formula	case	method	remark	result
Rb + Cd system (two neutral atoms in free space)	lowest state found, positive when the dipole vector (− to +) points toward Cd	scalar-relativistic r2SCAN	-	dipole moment (1.3 Å apart) -6.21 D; dipole moment (1.4 Å apart) -6.60 D; dipole moment (1.5 Å apart) -6.89 D; dipole moment (1.6 Å apart) -7.11 D; dipole moment (1.8 Å apart) -7.36 D; dipole moment (2 Å apart) -7.48 D
gaseous W(Si(OSiH3)3)Cl4	-	ωB97X-D3(BJ)	-	dipole moment 3.24 D
gaseous WSCl	name: chlorosulfidotungsten	ωB97M-V without VV10//ωB97X-D3(BJ)	-	dipole moment 1.39 D
gaseous RuCl3	-	ωB97X-D3(BJ)	-	dipole moment 0.70 D
gaseous MoI3	-	PBE0-D3(BJ)	-	dipole moment 0.00 D; HOMO energy -6.86 eV; computed HOMO-LUMO gap 3.00 eV; zero-point energy 5.1 kJ/mol; standard entropy at 298 K 393 J/(mol K); harmonic wavenumber of the strongest infrared band 276 cm-1
gaseous Sn(allyl)Cl3	name: (allyl)trichlorotin	ωB97M-V without VV10//ωB97X-D3(BJ)	-	dipole moment 3.26 D
gaseous Rh(C2H4)2Cl	-	ωB97X-D3(BJ)	-	dipole moment 4.75 D
S + Zn system (two neutral atoms in free space)	lowest state found, positive when the dipole vector (− to +) points toward Zn	scalar-relativistic r2SCAN	-	dipole moment (0.2 Å apart) 0.43 D; dipole moment (0.25 Å apart) 0.08 D; dipole moment (0.3 Å apart) -3.69 D; dipole moment (0.35 Å apart) -3.99 D; dipole moment (0.4 Å apart) -3.96 D; dipole moment (0.45 Å apart) -2.21 D
gaseous Hf(vinyl)(OMe)3	name: trimethoxo(vinyl)hafnium	ωB97M-V without VV10//ωB97X-D3(BJ)	-	dipole moment 1.92 D
gaseous Ir(C5Me5)(C6H6)	from the crystal with space group P-1, 4 formula units per primitive cell	rev-vdW-DF2	-	dipole moment 2.53 D; mean Ir-C bond length 2.194 Å
gaseous AlEt3(CO)	-	PBE0-D3(BJ)	-	dipole moment 1.25 D; HOMO energy -6.78 eV; computed HOMO-LUMO gap 4.88 eV; zero-point energy 526.3 kJ/mol; standard entropy at 298 K 497 J/(mol K); harmonic wavenumber of the strongest infrared band 2250 cm-1
gaseous GeMe3(nPr)	-	PBE0-D3(BJ)	-	dipole moment 0.04 D; HOMO energy -7.57 eV; computed HOMO-LUMO gap 7.31 eV; zero-point energy 534.3 kJ/mol; standard entropy at 298 K 451 J/(mol K); harmonic wavenumber of the strongest infrared band 837 cm-1
gaseous Sc(SiH3)Br2	-	ωB97X-D3(BJ)	-	dipole moment 0.56 D
gaseous GaMe(OMe)	name: methoxo(methyl)gallium	ωB97M-V without VV10//ωB97X-D3(BJ)	-	dipole moment 1.03 D
gaseous GeCl3(OH)	-	PBE0-D3(BJ)	-	dipole moment 1.37 D; HOMO energy -9.52 eV; computed HOMO-LUMO gap 7.53 eV; zero-point energy 47.1 kJ/mol; standard entropy at 298 K 371 J/(mol K); harmonic wavenumber of the strongest infrared band 3881 cm-1
gaseous LaMe2	name: dimethyllanthanum	ωB97M-V without VV10//ωB97X-D3(BJ)	-	dipole moment 2.98 D
gaseous Zr(NMe2)2(OH)	name: bis(dimethylamido)(hydroxo)zirconium	ωB97M-V without VV10//ωB97X-D3(BJ)	-	dipole moment 0.71 D
gaseous Hf(OH)Cl3	-	ωB97X-D3(BJ)	-	dipole moment 2.94 D
gaseous Si(OMe)3(OiPr)	-	PBE0-D3(BJ)	-	dipole moment 0.26 D; HOMO energy -8.03 eV; computed HOMO-LUMO gap 7.88 eV; zero-point energy 599.5 kJ/mol; standard entropy at 298 K 532 J/(mol K); harmonic wavenumber of the strongest infrared band 1153 cm-1
gaseous IrCl2Br2	name: dibromodichloroiridium	ωB97M-V without VV10//ωB97X-D3(BJ)	a ground state's spin is unsure	dipole moment 0.10 D
gaseous SiH2ClNHC(CH3)3	-	ωB97X-D3(BJ)	-	dipole moment 2.38 D
gaseous MnBr(CO)4	name: bromotetracarbonylmanganese	ωB97M-V without VV10//ωB97X-D3(BJ)	-	dipole moment 2.51 D
gaseous ZnCl(NEt2)	-	PBE0-D3(BJ)	-	dipole moment 2.65 D; HOMO energy -6.04 eV; computed HOMO-LUMO gap 5.47 eV; zero-point energy 365.2 kJ/mol; standard entropy at 298 K 412 J/(mol K); harmonic wavenumber of the strongest infrared band 2956 cm-1
S + K system (two neutral atoms in free space)	lowest state found, positive when the dipole vector (− to +) points toward K	scalar-relativistic r2SCAN	-	dipole moment (1.6 Å apart) 2.97 D; dipole moment (1.8 Å apart) 5.43 D; dipole moment (2 Å apart) 6.58 D; dipole moment (2.2 Å apart) 7.52 D